Simulation summary

abstraction reaction NbF₅ + GeH₃ → NbF₄ + GeH₃F in the gas phase | ωB97M-V//ωB97X-D3(BJ) | Eckart tunneling correction factor for the highest transition state at 100 °C 1 | Eckart tunneling correction factor for the highest transition state at 200 °C 1 | Eckart tunneling correction factor for the highest transition state at 300 °C 1 | Eckart tunneling correction factor for the highest transition state at 400 °C 1